First-principles data

We ran HSE06 on Ge on Hf's site near the interface of monoclinic HfO2(001) on amorphous SiO2 (depth 0.5 Å into m-HfO2 measured from interface 2, 7 O neighbours) (remark: one site in one model) and found that its net spin moment (charge state -2) is 0.00 μB, its length of the Ge atom's shortest bond, to O (charge state -2) is 1.790 Å and its intrinsic atomic orbital (IAO) charge of the Ge atom (charge state -2) is 0.91 e.
We ran HSE06+D3(BJ) on a Se vacancy with added 2 H near the interface of amorphous Al2O3 on monolayer WSe2 (1.6 Å from interface 1, on the WSe2 monolayer side) (remark: one site in one model) and found that its net spin moment (charge state +2) is 0.00 μB.
When interstitial O near the interface of SiO2 with the polar 4H-SiC faces, (0001) and (000-1) (4.9 Å from interface 2 into the 4H-SiC, C-face (000-1) 4H-SiC in contact with SiO2, 1×C + 2×Si bonds for Q = +2, 3×Si bonds for Q = -2) is calculated with HSE06 (remark: one site in one model), the net spin moment (charge state -1) is 1 μB, the length of the O atom's shortest bond, to C (charge state -1) is 1.402 Å, the intrinsic atomic orbital (IAO) charge of the O atom (charge state -1) is -0.68 e and the largest Hirshfeld spin of one atom, on Si (charge state -1) is 0.17 μB.
We ran HSE06 on an Si2Al-coordinated Se replacing an N dangling-bond atom near the Si3N4/Al0.25Ga0.75N interface on the polar faces of Al0.25Ga0.75N (interface 1, a-Si3N4 on the metal face of Al0.25Ga0.75N(0001), 1.1 Å into the Si3N4) (remark: one site in one model; the defect moves or rebonds away from this site) and found that its net spin moment (charge state +2) is 0.00 μB, its length of the Se atom's shortest bond, to Si (charge state +2) is 2.286 Å and its intrinsic atomic orbital (IAO) charge of the Se atom (charge state +2) is -0.20 e.
When one C atom on free-standing monolayer h-BN with a four-atom hole (one N and its three neighbours) (where it lands) is calculated with RPBE-D3(0) on r2SCAN+rVV10 geometries (remark: bonds of the sheet break open), the net spin moment is 2 μB.
When As on the Ga site near the interface of Al2O3 on As-terminated GaAs(001) (8.1 Å deep in GaAs at the lower interface 2, As-terminated GaAs(001)/Al2O3, 4 As neighbours) is calculated with HSE06 (remark: one site in one model), the net spin moment (charge state +1) is 1 μB, the length of the As atom's shortest bond, to As (charge state +1) is 2.510 Å, the intrinsic atomic orbital (IAO) charge of the As atom (charge state +1) is 0.22 e and the largest Hirshfeld spin of one atom, on As (charge state +1) is 0.20 μB.
When an extra hydrogen atom in an interstitial position near the Al2O3/SiC(0001) boundary (4H polytype) (5.1 Å from interface 2 into the 4H-SiC, C-face (000-1) 4H-SiC in contact with Al2O3, 1×C + 1×Si bonds for Q = +1, 3×Si bonds for Q = -1) is calculated with HSE06 (remark: one site in one model), the net spin moment (charge state -1) is 0.00 μB, the length of the H atom's shortest bond, to Si (charge state -1) is 1.722 Å and the intrinsic atomic orbital (IAO) charge of the H atom (charge state -1) is -0.29 e.
We ran HSE06+D3(BJ) on interstitial H near the interface of amorphous Al2O3 on monolayer MoS2 (0.4 Å into the amorphous Al2O3 from interface 1, bonded to 1 O at charge +1, bonded to 1 S at charge -1) (remark: one site in one model) and found that its net spin moment (charge state +1) is 0.00 μB, its length of the H atom's shortest bond, to O (charge state +1) is 0.964 Å and its intrinsic atomic orbital (IAO) charge of the H atom (charge state +1) is 0.39 e.
When interstitial H near the interface of Si3N4 on the polar faces of GaN (4.9 Å into the GaN from interface 2, the N face, (000-1), of GaN against Si3N4, bonded to 1 N at charge +1, bonded to 3 Ga at charge -1) is calculated with HSE06 (remark: one site in one model), the net spin moment (charge state 0) is 1 μB, the intrinsic atomic orbital (IAO) charge of the H atom (charge state 0) is 0.05 e and the largest Hirshfeld spin of one atom, on H (charge state 0) is 0.36 μB.
When silicon on the hafnium site near the interface of a-HfO2 on a-InGaZn4O7 (at a depth of 2.5 Å in amorphous HfO2 from interface 1, 7-fold coordinated by O) is calculated with HSE06 (remark: one site in one model), the net spin moment (charge state +2) is 0.00 μB, the length of the Si atom's shortest bond, to O (charge state +2) is 1.613 Å and the intrinsic atomic orbital (IAO) charge of the Si atom (charge state +2) is 1.69 e.
When an isolated La atom dissolved interstitially in an amorphous Si-rich SiN:H dielectric (H atomic fraction 13%) (q = +1 e, averaged over the simulation cells) is calculated with r2SCAN (remark: the glass is a bond-switching model), the net spin moment (at the start of migration) is 0.0 μB, the distance from La to its nearest atom (at the start of migration) is 2.27 Å and the strain energy of the glass (at the start of migration) is 5.64 eV.
We ran HSE06 on (V_O + S) near the interface of β-Ga2O3(-201) with overlying amorphous Al2O3 (1.1 Å into the a-Al2O3 from interface 1) (remark: one site in one model; the passivant doesn't stay bonded at the defect) and found that its net spin moment (charge state +5) is 1 μB, its length of the S atom's shortest bond, to O (charge state +5) is 1.489 Å, its intrinsic atomic orbital (IAO) charge of the S atom (charge state +5) is 1.32 e and its largest Hirshfeld spin of one atom, on S (charge state +5) is 0.51 μB.
When an O vacancy near the interface of Al2O3/SiO2 on the (001) surface of Si (second SiO2/Al2O3 interface (3), 2.2 Å into the amorphous SiO2, mixed site with 1 Al and 1 Si bonds) is calculated with HSE06 (remark: one site in one model), the net spin moment (charge state +2) is 0.00 μB and the shortest distance across the vacancy, Si-Al (charge state +2) is 4.14 Å.
When an O vacancy with added N near the interface of Al2O3 on cation-terminated In0.5Ga0.5As(001) (0.1 Å into the In0.5Ga0.5As from interface 1, the upper cation-terminated (001) face of In0.5Ga0.5As against Al2O3) is calculated with HSE06 (remark: one site in one model), the net spin moment (charge state 0) is 1 μB, the length of the N atom's shortest bond, to Al (charge state 0) is 1.852 Å, the intrinsic atomic orbital (IAO) charge of the N atom (charge state 0) is -0.81 e and the largest Hirshfeld spin of one atom, on N (charge state 0) is 0.50 μB.
When H interstitial near the o-Hf0.5Zr0.5O2(100)/a-Al2O3 interface (at a depth of 6.5 Å inside orthorhombic Hf0.5Zr0.5O2 measured from interface 1, with 1 O bond(s) in the +1 charge state and 1 Hf plus 1 Zr bonds in the -1 charge state) is calculated with HSE06 (remark: one site in one model; its depth differs with its charge), the net spin moment (charge state +1) is 0.00 μB, the length of the H atom's shortest bond, to O (charge state +1) is 0.965 Å and the intrinsic atomic orbital (IAO) charge of the H atom (charge state +1) is 0.36 e.
When an interface-adjacent O interstitial in the HfO2/GaN(0001) heterostructure (3.3 Å into the GaN from interface 1, the Ga face, (0001), of GaN against HfO2, bonded to 4 Ga at charge +2, bonded to 2 Ga + 1 N at charge 0) is calculated with HSE06 (remark: one site in one model), the net spin moment (charge state 0) is 0.00 μB, the length of the O atom's shortest bond, to N (charge state 0) is 1.434 Å and the intrinsic atomic orbital (IAO) charge of the O atom (charge state 0) is -0.50 e.